Computed values

With PBE+D3, we obtain for monoclinic Zn3STe2 (space group Cm, #8) (+1.5% biaxial strain parallel to (010)) a calculated bandgap energy of 0.67 eV.